Computed values

PBEsol ΔSCF on r2SCAN+rVV10 geometries predicts that an S atom (in C2H5S; bonded to C, and to Al of the surface; accepting 2 H bonds from O) of reacted EtSH (split into C2H5S (on Al) and H (on O)) on hydroxylated α-Al₂O₃(11̄02) substrate with 4.1 × 10¹⁴ terminal and 4.1 × 10¹⁴ bridging OH groups per cm² (adsorbed at an areal density of 0.82/nm²) (remark: not checked against measurements; other products may be lower) has a S 2p3/2 CLS (ref. S bonded to H and C in EtSH gas) of -2.34 eV.
r2SCAN ΔSCF on r2SCAN+rVV10 geometries gives an S atom (in COS; bonded to C) of reacted COS (inserted into a surface Si-Si bond) on (OH + H)/Si(100)-(2×1) (one pair per dimer, all OH on one side of the row) (adsorbed at an areal density of 0.85/nm²) (remark: not checked against measurements; the surface is metastable, as it has a lower form; other products may be lower; less sure, as electrons probably drifted into a level that the hole pulls down) a S 2p3/2 binding energy shift relative to S bonded to C in gas-phase COS of -4.54 eV and a screening contribution to the S 2p3/2 binding energy shift with respect to S bound to C in gaseous COS of -3.08 eV.
PBEsol ΔSCF on r2SCAN+rVV10 geometries gives an S atom (bonded to O and 2 Cl) of intact adsorbed SOCl2 on amorphous HfO2 with 6.7 OH per nm² (coverage 0.84 per nm²) (remark: not checked against measurements; one small patch, and a learned potential made the glass; at best metastable, as a reacted form is lower; less sure, as electrons probably drifted into a level that the hole pulls down) a S 2p3/2 XPS peak shift on the binding-energy scale (zero at S bonded to O and 2 Cl in gas-phase SOCl₂) of -2.16 eV.
r2SCAN ΔSCF on r2SCAN+rVV10 geometries predicts that an S atom (in FS; bonded to F, and to 4 Ta of the surface) of reacted SF6 (split into FS (on Ta) and 5 × F (on Ta)) on bare Ta(110) (coverage 0.81 per nm²) (remark: not checked against measurements; other products may be lower) has an EB(S 2p3/2) + Φ(adsorbate-free surface) − EB(S 2p3/2 of S bonded to 6 F in gas-phase SF₆) of -12.02 eV, a sulfur 2p3/2 chemical shift (initial-state part, relative to sulfur bonded to 6 F in SF₆ vapour, after adding the work function of the surface without adsorbates) of -7.67 eV and a final-state (FS) term of the S 2p3/2 CLS (ref. S bound to 6 F in SF₆ gas, adsorbate-free surface WF added) of -4.35 eV.
PBEsol ΔSCF on r2SCAN+rVV10 geometries predicts that an S atom (in a molecule with no bond to the surface; bonded to 3 O and C) of intact adsorbed MeSO3H on α-cristobalite SiO₂(101) surface with 2.4 OSi(CH3)3 and 2.4 OH groups per nm² (adsorbed at an areal density of 0.61/nm²) (remark: not checked against measurements; one of several forms of this termination) has an EB(S 2p3/2) − EB(S 2p3/2, S bonded to 3 O and C in gas-phase MeSO3H) of -1.21 eV.
r2SCAN ΔSCF on r2SCAN+rVV10 geometries gives an S atom (in SH; bonded to H, and to 2 Ti of the surface) of the adsorbed product of the step H2S → SH* + H* (H2S dissociates at a bond to H) on bare TiN(100) (coverage 0.86 per nm²) (remark: not checked against measurements; the product may have lower forms) an EB(S 2p3/2) + Φ(adsorbate-free surface) − EB(S 2p3/2 of S bonded to 2 H in gas-phase H₂S) of -5.67 eV, a sulfur 2p3/2 chemical shift (initial-state part, relative to sulfur bonded to 2 H in H₂S vapour, after adding the work function of the surface without adsorbates) of -2.02 eV and a final-state (FS) term of the S 2p3/2 CLS (ref. S bound to 2 H in H₂S gas, adsorbate-free surface WF added) of -3.65 eV.
PBEsol ΔSCF on r2SCAN+rVV10 geometries predicts that an S atom (bonded to H and C, and to 2 Rh of the surface) of intact adsorbed MeSH on bare Rh(111) (coverage 1.01 per nm²) (remark: not checked against measurements; at best metastable, as a reacted form is lower) has a core-level S 2p3/2 binding-energy shift (relative to S bonded to H and C in gaseous MeSH, after adding the adsorbate-free surface's work function) of -0.10 eV.
PBEsol ΔSCF on r2SCAN+rVV10 geometries predicts that an S atom (in SH; bonded to H, and to 2 In of the surface) of reacted H2S (split into SH (on In) and H (on O)) on clean bixbyite In₂O₃(111) surface (adsorbed at an areal density of 0.56/nm²) (remark: not checked against measurements; other products may be lower) has a ΔBE(S 2p3/2) vs. gas-phase H₂S (reference S bonded to 2 H) of -2.78 eV.